Computed values

When CuIn3P2Se2 (space group P-4m2) is calculated with PET-OMAD-S (machine-learned potential), the C44 is 34.75 GPa, the Poisson's ratio (Hill) is 0.320, the polycrystalline P-wave velocity is 4.269 km/s, the transverse sound velocity v_t of the polycrystalline aggregate is 2.198 km/s and the θ_D from elastic constants is 251.5 K.
When SrPtO3 (space group P6322) is calculated with SevenNet-0 (machine-learned potential), the C44 is 32.28 GPa, the highest zone-center phonon frequency of the computed cell is 582.0 1/cm, the Poisson's ratio (Hill) is 0.345, the polycrystalline P-wave velocity is 4.257 km/s, the transverse sound velocity v_t of the polycrystalline aggregate is 2.069 km/s and the θ_D from elastic constants is 274.5 K.
When Cd2Hg3Te5 (space group R3m) is calculated with PET-MAD-S 1.6+D3(BJ) (machine-learned potential), the C44 is 6.99 GPa, the Poisson's ratio (Hill) is 0.396, the polycrystalline P-wave velocity is 2.754 km/s, the transverse sound velocity v_t of the polycrystalline aggregate is 1.145 km/s and the θ_D from elastic constants is 118.2 K.
We ran SevenNet-0 (machine-learned potential) on LuRu2P2 (space group I4/mmm) and found that its C44 is 12.01 GPa, its Poisson's ratio (Hill) is 0.411, its polycrystalline P-wave velocity is 4.511 km/s, its transverse sound velocity v_t of the polycrystalline aggregate is 1.757 km/s and its θ_D from elastic constants is 238.3 K.
We ran PET-OMAD-S (machine-learned potential) on YSc4InN6 (space group P3m1) and found that its C44 is 115.2 GPa, its Poisson's ratio (Hill) is 0.224, its polycrystalline P-wave velocity is 8.165 km/s, its transverse sound velocity v_t of the polycrystalline aggregate is 4.871 km/s and its θ_D from elastic constants is 703.4 K.
When HgIn4As4Se (space group R3m) is calculated with PBEsol, the C44 is 20.76 GPa, the Poisson's ratio (Hill) is 0.311, the polycrystalline P-wave velocity is 3.757 km/s, the transverse sound velocity v_t of the polycrystalline aggregate is 1.968 km/s and the θ_D from elastic constants is 215.0 K.
When La2Zn2AsSbO2 (space group P4mm) is calculated with PBEsol, the C44 is 20.08 GPa, the Poisson's ratio (Hill) is 0.308, the polycrystalline P-wave velocity is 4.071 km/s, the transverse sound velocity v_t of the polycrystalline aggregate is 2.146 km/s and the θ_D from elastic constants is 265.5 K.
When CdPbN2 (space group I-42d) is calculated with PET-MAD-S 1.6 (machine-learned potential), the C44 is 59.49 GPa, the Poisson's ratio (Hill) is 0.341, the polycrystalline P-wave velocity is 4.249 km/s, the transverse sound velocity v_t of the polycrystalline aggregate is 2.087 km/s and the θ_D from elastic constants is 270.9 K.
We ran PET-OMat-S (machine-learned potential) on MgNbCo2 (space group P4/mmm) and found that its C44 is 61.73 GPa, its Poisson's ratio (Hill) is 0.293, its polycrystalline P-wave velocity is 5.144 km/s, its transverse sound velocity v_t of the polycrystalline aggregate is 2.786 km/s and its θ_D from elastic constants is 379.6 K.
When MgHfZn2 (space group Fm-3m) is calculated with PBEsol, the C44 is 70.68 GPa, the isotropically averaged Drude plasma energy is 4.279 eV, the ρ_0λ averaged over transport directions is 18.74 10⁻¹⁶ Ω m², the Poisson's ratio (Hill) is 0.262, the polycrystalline P-wave velocity is 4.457 km/s and the transverse sound velocity v_t of the polycrystalline aggregate is 2.531 km/s.
When Mg2SnSiN4 (space group I-42m) is calculated with PET-OMAD-S (machine-learned potential), the C44 is 106.5 GPa and the Poisson's ratio (Hill) is 0.276.
We ran MACE-MPA-0 (machine-learned potential) on CaYPd4Zn2 (space group P-6m2) and found that its C44 is 27.80 GPa, its Poisson's ratio (Hill) is 0.306, its polycrystalline P-wave velocity is 3.799 km/s, its transverse sound velocity v_t of the polycrystalline aggregate is 2.007 km/s and its θ_D from elastic constants is 248.5 K.
When Ni2CuSn (space group I4/mmm) is calculated with PET-OMat-S (machine-learned potential), the C44 is 78.97 GPa, the Poisson's ratio (Hill) is 0.361, the polycrystalline P-wave velocity is 4.740 km/s, the transverse sound velocity v_t of the polycrystalline aggregate is 2.212 km/s and the θ_D from elastic constants is 313.1 K.
We ran PET-OMAD-S (machine-learned potential) on ZrTi2Ru3 (space group P4/mmm) and found that its C44 is 69.76 GPa, its Poisson's ratio (Hill) is 0.305, its polycrystalline P-wave velocity is 5.900 km/s, its transverse sound velocity v_t of the polycrystalline aggregate is 3.125 km/s and its θ_D from elastic constants is 421.4 K.
We ran PET-OMat-S (machine-learned potential) on CrTiSi3C5 (space group P3m1) and found that its C44 is 57.67 GPa, its Poisson's ratio (Hill) is 0.292, its polycrystalline P-wave velocity is 9.064 km/s, its transverse sound velocity v_t of the polycrystalline aggregate is 4.910 km/s and its θ_D from elastic constants is 728.3 K.
We ran PET-OMat-S (machine-learned potential) on Ti4ZnSiC2 (space group P-6m2) and found that its C44 is 73.50 GPa, its Poisson's ratio (Hill) is 0.238, its polycrystalline P-wave velocity is 7.240 km/s, its transverse sound velocity v_t of the polycrystalline aggregate is 4.246 km/s and its θ_D from elastic constants is 589.8 K.